Computed values

r²SCAN run on TiMo2NiP4 (P-3m1, #164) finished: volume = 14 Å³/atom